First-principles data

HSE06 run on Mg4Cd2Y3Ag3 (Imm2) finished: DOS within ~0.4 eV of EF = 0.391 states/eV per atom, mixing energy relative to Mg2YAg and Cd2YAg in the F-43m structure = 10.30 meV per atom
BEEF-vdW run on Hf5ZrRu6 (Cmmm), neutral Hf vacancy (site 1 of 3), 36-atom cell, from the pure elements (remark: doubtful: it includes the strain energy of another functional's geometry) finished: E_form = 3.85 eV
N12 run on monoclinic CdPbBr2I2 (C2/m, monoclinic), 2D sheet, 4-layer slab finished: VBM depth below vacuum = 6.18 eV
PBEsol run on tetragonal BiTi2Hf2Sb (I4mm, tetragonal) finished: ΔHf = -0.38 eV per atom
SG4 run on Ti (P6/mmm), (10-11) surface, 20.5 Å film finished: E_vac − EF = 3.92 eV; vs expt.: Ti (P63/mmc): work function = 4.3 eV
LDA run on (100)-oriented monoclinic Zn3Cu2Sc2 surface (C2/m, monoclinic), 4.2 Å thick layer finished: DOS within ~0.2 eV of EF = 0.806 states/eV per atom
revTPSS run on anti-CdI2-type Ti2O (P-3m1, trigonal), substitutional Pb on the Ti site (Pb(Ti)), 1/18 substitution finished: DOS within ~0.4 eV of EF = 0.442 states/eV per atom
PBEsol run on rock-salt USb, substitutional Zr on the U site (Zr(U)), 1/16 substitution finished: DOS within ~0.4 eV of EF = 3.135 states/eV per atom, spin polarization ratio near the Fermi energy = 81.24 %, total spin magnetic moment of the cell = 38.74 Bohr magnetons, largest on-site spin moment = 2.240 Bohr magnetons